First-principles data

Crystal & Method & Elastic Debye temperature [K] & measured \\
\hline
trigonal barium disilicide & GGA-PBEsol & 342.4 & BaSi2 (Pnma): Debye temperature = 260 K \\